DD-PBE0 gives O_i defect in amorphous In-Ga-Zn oxide, cation ratio In:Ga:Zn = 10:1:1 (site geometry at q = 0: peroxide, O(1)–Zn 2.10 Å, O(1)–In 2.28 Å, O(2)–In 2.18, 2.19, 2.37 Å, E_F = E_C, ½O2 reference) (remark: a learned potential made the glass; not checked against measurements, and a related check on crystals missed; one site in one model; includes a lasting rearrangement of the glass) an energy required to form the defect in charge state -2 of -0.46 eV.
transition-state theory on r2SCAN+rVV10 predicts that the etch step (*NH)(*O)2SiF + HF(g) → (*O)2SiF2···*NH2 (HF adding across the Si-N back bond; NH in place of one of the site's O neighbours) on α-cristobalite SiO2(101) with 4.9 single Si-OH groups per nm² (lateral cell area of 1.63 nm²) (remark: this method missed its lab check on barriers) has a log10 r (r in s⁻¹ per free site) from the gas phase at 1 Torr, 25 °C of -6.3, a log10 r (r in s⁻¹ per free site) from the gas phase at 1 Torr, 250 °C of -2.6, a log10 r (r in s⁻¹ per free site) from the gas phase at 1 Torr, 600 °C of -0.6, a log10 of the unimolecular rate constant in s⁻¹ at 25 °C, adsorbed state to transition state of -3.9, a log10 of the unimolecular rate constant in s⁻¹ at 250 °C, adsorbed state to transition state of 3.1 and a log10 of the unimolecular rate constant in s⁻¹ at 600 °C, adsorbed state to transition state of 6.8.
RPBE ΔSCF on r2SCAN+rVV10 geometries gives a surface Mo atom (bonded to 10 Mo, and to Cl and Al of the adsorbate; 0.1 Å above the adsorbate-free surface's top heavy atom) beside reacted AlMe2Cl (split into C2H6Al (on Mo) and Cl (on Mo)) on pristine molybdenum (110) substrate (θ = 0.89 nm⁻²) (remark: its lab check passed, but had no case like this; other products may be lower) a binding energy of the Mo 3d5/2 photoemission line (zero at the Fermi level, calibrated using one measured line) of 227.77 eV and an E_B(Mo 3d5/2) − E_B(substrate Mo 3d5/2) of -0.12 eV.
r2SCAN+rVV10//rev-vdW-DF2 gives the elementary step CH3CHCH2* + * → CH3CHCH* + H* on Co(0001) (remark: the same calculation in rev-vdW-DF2 missed its lab check) an E_TS − E_IS, with the adsorbed reactant as initial state of 0.68 eV and a transition-state energy referenced to the vapour-phase reactant of -0.66 eV.
DD-r2SCAN predicts that Si on N's site in β-Si3N4 [P63/m] (on the N site with 3 Si neighbours at a mean 1.74 Å, net spin 1 μB at charge 0 and 0 μB at charge -1, in a metastable form at charge 0) (remark: one charge is never the lowest (negative U)) has a mass-weighted displacement ΔQ between charge states 0 and -1 of 3.49 amu^½ Å and a largest atomic displacement between the 0 and -1 charge states of 0.55 Å.
RPBE//rev-vdW-DF2 predicts that rhodium pentafluoride (RhF5) [P2_1/c, no. 14] (remark: not checked against measurements; open d shells are described poorly without a U) has a formation energy of -1.28 eV per atom.
DFT (PBEsol) gives polar orthorhombic (Pca21) Hf0.5Zr0.5O2 with Gd on 6.25% of the cation sites, Sc on 6.25% of the cation sites and compensating vacancies on 3.12% of the O sites (stress-free, one quasi-random Hf14Zr14Gd2Sc2O62 cell, single domain, axis 1 the long one and 3 along the polarization as counted from fluorite) (remark: not checked against measurements; the polar phase is strongly distorted) a piezoelectric coefficient e31 of 0.91 C m⁻², a piezoelectric coefficient e32 of -0.38 C m⁻², a piezoelectric coefficient e15 of 0.34 C m⁻² and a piezoelectric coefficient e24 of 0.99 C m⁻².
RPBE at r2SCAN's lattice gives the Ge_Si-C_i associate in diamond cubic silicon (charge -1, Cs symmetry, local vibrational mode: the 2nd highest of 2) a harmonic wavenumber for a supercell of 64 lattice sites with single-k-point sampling of 825 1/cm.